Computed values

hexagonal YRh2Sn(10-10) slab (P63/mmc, #194), t_film = 11.5 Å
functional: r2SCAN meta-GGA
work function Φ: 3.82 eV

antiperovskite Ca3SnO (Pm-3m, #221), O-site Se, substituted fraction x = 1/7
functional: DFT-LDA
remark: doubtful: it includes the strain energy of another functional's geometry
substitution energy E_sub: 4.58 eV

AuGa, (10-10) film, approximately 10 Å thick, with Pb on the outermost Ga sites
functional: HSEsol+SOC
remark: doubtful
work function Φ: 4.04 eV

trigonal FeCoNi2 (P-3m1, #164), neutral Fe vacancy, 36 atoms per supercell, pure elements as reference
functional: DFT (PBEsol)
formation energy E_f: 1.71 eV

monoclinic In4GaAs3Sb2 (Cm, #8), neutral As self-interstitial, 30 atoms per supercell, pure elements as reference
functional: r2SCAN meta-GGA
formation energy E_f: 2.66 eV

rhombohedral La6Li6BiSb7 (R3, #146)
functional: DFT (PBEsol)
energy of mixing ΔE_mix (reference states: La3Li3Bi4 and La3Li3Sb4, both in space group I-43d): 0.847 meV atom⁻¹

Heusler TiCo2Al, Co-site Pt, substituted fraction x = 1/16
functional: r2SCAN meta-GGA
density of states N(E) averaged over approximately E_F ± 0.4 eV: 0.325 states/eV per atom
M_tot per cell: 9 μ_B
maximum site-projected spin moment: 1.042 μ_B

rhombohedral ZrTe2 (R-3m, #166), sheet, 4-layer-thick film
functional: r2SCAN+D3(BJ)
mean nearest-neighbor separation: 2.904 angstrom
geometric thickness (center to center of the outermost atoms): 24.48 angstrom
mean interlayer distance: 6.977 angstrom

trigonal Zr2Sn3S5Se5 (P3m1, #156), S-site Br (site 3 of 5), substituted fraction x = 1/15
functional: r2SCAN+D3(BJ)-ATM
substitution energy E_sub: 0.12 eV

tetragonal Mg2AgInSe4 (I-42m, #121)
functional: PET-OMat-S+D3(BJ) (machine-learned potential)
arithmetic mean of the Voigt and Reuss shear moduli: 13.29 GPa
Hill-averaged Young's modulus: 36.62 GPa
elastic stiffness constant C11: 62.67 GPa
elastic stiffness constant C12: 47.20 GPa
elastic stiffness constant C13: 43.90 GPa
elastic stiffness constant C33: 55.42 GPa

tetragonal Pd12Au3Sb (P4/mmm, #123), neutral Sb antisite on the Pd site (site 3 of 5), supercell size: 32 atoms
functional: DFT (PBEsol)
density of states N(E) averaged over approximately E_F ± 0.4 eV: 0.882 states/eV per atom

tetragonal Nb2CoIrPb2 (P-4m2, #115)
functional: DFT-LDA
volume per atom: 18.9 Å³/atom